Calculated properties

Q: What does r²SCAN+rVV10 give for a single F atom on a pristine freestanding hexagonal SiO2 bilayer (atom at the site where it lands) (remark: bonds of the sheet break open)?
A: The distance from the midplane of the sheet is 4.30 Å, the AIM atomic charge q(F) is -0.84 e, the site-projected magnetic moment of F inside its PAW sphere is 0.00 μ_B, the shortest guest–sheet F–Si distance is 1.58 Å and the largest atomic shift in the 2D host lattice is 1.11 Å.

Q: What does r²SCAN+rVV10 give for Sn adatom on suspended single-layer 1H-MoS2 with a single Re_Mo substitution (TS for passing through the sheet)?
A: The distance from the sheet's mid-plane is 0.41 Å, the Bader partial charge of tin is 1.02 e, the Hirshfeld spin population of Sn, N↑ − N↓ is 0.04 μ_B, the net spin moment is 1 μ_B, the nearest-neighbour Sn–S distance is 2.31 Å and the nearest-neighbour Sn–Re distance is 2.48 Å.

Q: What does r²SCAN+rVV10 give for one S atom on free-standing monolayer h-BN with a tetravacancy centred on a missing N (the N and its three neighbours) whose 6 edge atoms are O (at the saddle point for passage through the sheet) (remark: a lower path may be missing)?
A: The distance from the midplane of the sheet is 0.01 Å, the AIM atomic charge q(S) is -0.07 e, the site-projected magnetic moment of S inside its PAW sphere is 1.15 μ_B, the shortest guest–sheet S–O distance is 2.61 Å, the shortest guest–sheet S–B distance is 2.96 Å and the largest atomic shift in the 2D host lattice is 0.39 Å.

Q: What does r²SCAN+rVV10 give for Ga/1H-WS2 free-standing monolayer with a four-S vacancy cluster made of two adjacent empty columns (one Ga atom) (at the relaxed adatom position) (remark: this method missed its lab check)?
A: The distance from the sheet's mid-plane is 2.67 Å.